Crystal, Case, Method, Remark, Relative energy (bulk P42/mnm rutile plus free H2O at 0 K taken as zero) [meV per cation], Energy of the parent bulk crystal relative to bulk rutile (P42/mnm) [meV per cation]
self-supporting (001)-cut sheet of tetragonal anatase (I41/amd) TiO2 made up of 6 layers of cations, "2×2 cell, with 3 H2O taken up on each face per 57 Å² cell", PBEsol on r2SCAN+rVV10 geometries, not checked against measurements; these methods wrongly put other TiO2 phases below rutile, -29.7, -63.4